Computed values

r2SCAN run on SrTa2O6 in P-31m finished: lowest zone-centre optic mode frequency (negative when imaginary) = 10.14 1/cm, orientation-averaged phonon thermal conductivity at room temperature = 4.900 W/m·K, lattice thermal conductivity κ_⊥ (normal to c) at room temperature = 5.782 W/m·K, phonon thermal conductivity along the c-axis at room temperature = 3.136 W/m·K, lattice thermal conductivity (κ_xx + κ_yy + κ_zz)/3 at room temperature with one isotope per element = 4.904 W/m·K
r2SCAN+D3(BJ) run on Ca4H6BrCl in C2/m, +1.5% biaxial strain in the (010) plane, other dimensions held finished: lowest zone-centre optic mode frequency (negative when imaginary) = 97.05 1/cm, orientationally averaged electronic relative permittivity ε_r,∞ = 4.255, orientationally averaged refractive index in the long-wavelength limit = 2.063
HSE06 run on SnPb2MgSe4 in C2/m, under an applied pressure of 2 GPa finished: lowest zone-centre optic mode frequency (negative when imaginary) = 49.83 1/cm
PBEsol run on NbFeAs in F-43m finished: lowest zone-centre optic mode frequency (negative when imaginary) = 233.9 1/cm, orientationally averaged electronic relative permittivity ε_r,∞ = 22.87, orientation-averaged phonon thermal conductivity at room temperature = 38.54 W/m·K, lattice thermal conductivity (κ_xx + κ_yy + κ_zz)/3 at room temperature with one isotope per element = 38.71 W/m·K, orientationally averaged refractive index in the long-wavelength limit = 4.783, optical birefringence (extraordinary minus ordinary) = 0.000
HSE06 run on linzhiite (FeSi2), -2.4% biaxial (001) strain at constant perpendicular cell length finished: lowest zone-centre optic mode frequency (negative when imaginary) = 246.0 1/cm
PBEsol run on SnCdNa2Te4 in I-4 finished: lowest zone-centre optic mode frequency (negative when imaginary) = 21.28 1/cm
PET-MAD-S 1.6 (machine-learned potential) run on BiHf2 in I4/mmm finished: lowest zone-centre optic mode frequency (negative when imaginary) = 44.55 1/cm
HSE06 run on CdSr2Sb2 in Cmc2_1, [001] axis strained uniaxially by -1% finished: lowest zone-centre optic mode frequency (negative when imaginary) = 52.33 1/cm
PBEsol+D4 run on Ca3SeC3 in Cmmm, [010] axis strained uniaxially by +1% finished: lowest zone-centre optic mode frequency (negative when imaginary) = 46.28 1/cm
MACE-MPA-0 (machine-learned potential) run on NbW2TiC2 in Pm finished: lowest zone-centre optic mode frequency (negative when imaginary) = 95.65 1/cm
HSE06 run on Ga2Fe2YC in P4/mmm finished: lowest zone-centre optic mode frequency (negative when imaginary) = 132.0 1/cm
PBEsol run on CuNiRuTa in Pmmm, -1.6% isotropic strain within the (001) plane finished: lowest zone-centre optic mode frequency (negative when imaginary) = 143.5 1/cm
PBEsol run on NbMoY2Si2 in P-4m2 finished: lowest zone-centre optic mode frequency (negative when imaginary) = 133.1 1/cm
PBEsol run on Nb2NiO6 in C2/m finished: lowest zone-centre optic mode frequency (negative when imaginary) = -136.6 1/cm
HSE06 run on MnPd3 in Pm-3m, on the lattice of MnNi3 finished: lowest zone-centre optic mode frequency (negative when imaginary) = 228.9 1/cm
r2SCAN run on GaInCu2S4 in I-4, [001], [110] shear strain component = +1.8% finished: lowest zone-centre optic mode frequency (negative when imaginary) = 75.91 1/cm